Computed values

formula; symmetry; case; theory; remark; result
rhombohedral Ba3ZnSe4; R-3c; +1.6% uniaxial strain along [0001]; evGW@r²SCAN; -; "onset of strong absorption (10 per μm) 3.934 eV; reflectance at 589 nm 15.15 %; refractive index at 589 nm 2.274; extinction coefficient at 589 nm 0.000; refractive index at 193 nm 2.800; extinction coefficient at 193 nm 1.478"
orthorhombic SeO2Cl2; Fdd2; at 8 GPa; r²SCAN+D3(BJ); doubtful; hole mass (harmonic mean over directions) 3.015 m_e
orthorhombic RhN2 (rhodium pernitride); Pnnm; -; HSE06; -; calculated band gap 0.00 eV
In2B2N3As; P3m1; -; HSE06; -; density of states within about 0.2 eV of the Fermi level 0.175 states/eV per atom
MoSe2; R-3m; -; vdW-DF2; -; density of states within about 0.2 eV of the Fermi level 0.389 states/eV per atom
Ca3Mg3In2Ga; P-62m; -; AM05; -; volume 25.8 Å³ per atom
tetragonal InZrN2; P4/mmm; -; PBEsol; -; "density of states within about 0.2 eV of the Fermi level 0.282 states/eV per atom; mean Fermi velocity 7.914 10⁵ m/s; shear modulus (Hill average) 78.75 GPa; Young's modulus (Hill average) 208.8 GPa; elastic constant C11 356.8 GPa; elastic constant C12 131.1 GPa"
tetragonal Pt5CdSi; P4/mmm; -; r2SCAN; -; volume 15.9 Å³ per atom
monoclinic C10H12N2; P21/c; at 1.5 GPa; non-SCC DFTB+LJ (tight binding); -; calculated band gap 5.68 eV
monoclinic Ag4SiGeS6; Cm; at 6 GPa; TPSS; -; calculated band gap 1.10 eV
tetragonal CsRbLi2Te2; P4mm; -; r2SCAN; without LO-TO splitting; highest zone-center phonon frequency 314 cm⁻¹
monoclinic C14H24Si2; C2/m; at 1 GPa; AK13; doubtful; mean electron effective mass 4.43 electron masses
hexagonal RbPbBi; P63mc; -; HSE06; -; calculated band gap 0.43 eV
Pb3Hg2S3Te2; I-4m2; -; HSE06; -; calculated smallest direct gap 1.491 eV
UCoAl; P-62m; +2.25% biaxial strain in the (0001) plane; r2SCAN; doubtful: a reported test of magnetic order or of stability may not show what is said of it; largest spin moment on one atom 1.841 μB
rhombohedral Al5B2P2As5; R3m; +2% biaxial strain in the (0001) plane; PBEsol; -; calculated band gap 0.26 eV
orthorhombic Cu3FeSe2S2; Cmm2; -; r2SCAN; -; formation energy -0.34 eV per atom
triclinic InSbS3Se; P1; -; PBEsol; "doubtful: it relaxed to a cell whose proportions differ from the given one's by over 8%; without LO-TO splitting"; highest zone-center phonon frequency 357 cm⁻¹
InGa3Al4N2P6; Cm; -; WC; doubtful: it includes the strain energy of another functional's geometry; formation energy -0.33 eV per atom
trigonal K2BaMnV2O8; P-3m1; +1% biaxial strain in the (11-20) plane; HSE06; -; calculated band gap 3.88 eV
tetragonal Os4Pt5; I4/mmm; -; HSE06; -; calculated band gap 0.00 eV
monoclinic C13H10N4Te5; C2; +1.5% biaxial strain in the (010) plane; RS-DDH; -; calculated smallest direct gap 2.660 eV
tetragonal Cr2NiAu; P4/mmm; -1.2% uniaxial strain along [110]; HSE06; -; calculated band gap 0.00 eV
Mn2CuAl2Ga; I4/mmm; -; PET-OMat-S (machine-learned potential); -; lowest optical phonon at the zone centre (negative if imaginary) 102.3 cm⁻¹